With harmonic transition-state theory on rev-vdW-DF2, we obtain for the loss of one H atom from adsorbed H2O to the Ru(0001) surface, leaving OH* and H* (remark: this method missed its lab check on barriers) a 200 °C forward rate constant, log10(k/s⁻¹) of 5.6, a 300 °C forward rate constant, log10(k/s⁻¹) of 6.7, a 400 °C forward rate constant, log10(k/s⁻¹) of 7.6, a common logarithm of the rate constant of the back reaction in s⁻¹ per site, at 300 °C and unit coverages of 2.3 and a log10 of the reaction probability per gas-surface collision at 300 °C of -3.2. Calculations on interstitial As (As_i) in zincblende SiC (defect charge +1, spin magnetic moment 2 μ_B) with r2SCAN + T-matrix (remark: not checked against measurements; the defect's scattering is probably a little low; a weak resonance can come from the cell's size; leaves out scattering by the defect's spin or reorientation) yield a resonance frequency for phonon scattering of 4.8 THz. Calculations on silicon-doped tetragonal ZrO2 (P42/nmc) at 6.25% cation substitution, dopants stacked in consecutive adjacent cation planes normal to the polar structure's c axis (Zr30Si2O64 supercell, cell shape and volume relaxed to zero stress) with DFT-HSE06 (remark: not checked against measurements; the tetragonal cell is distorted, and is tetragonal only on average) yield a pseudocubic lattice parameter, shortest axis of 5.055 Å, an intermediate pseudocubic lattice parameter of 5.067 Å and a long-axis lattice parameter of the pseudocubic cell of 5.211 Å. Calculations on the aqueous cleavage of the Si-O bond of Si(OH)2-O in the ring Si(OH)2O(Si(OH)2O) (a cluster model of strained SiO2) by OH⁻ (3 additional explicit water molecules, 1 M etchant, associative mechanism) with PBE0-D3(BJ)/SMD//B3LYP-D4 (remark: this method missed its lab check) yield a ΔG_RC relative to isolated reactants (T = 25 °C) of -38.5 kJ mol⁻¹, a Gibbs energy change at 25 °C on going from the separated reactants to transition state 1 (Si-O formation accompanied by 2 H transfers) of 2.2 kJ mol⁻¹, a ΔG of the adduct intermediate with respect to the separate reactants at 25 °C of -60.0 kJ mol⁻¹, a free energy of the second transition state (Si–O bond breaking) relative to the isolated reactants at 25 °C of -56.5 kJ mol⁻¹ and a G_rel of the product complex (25 °C, reference: infinitely separated reactants) of -111.9 kJ mol⁻¹.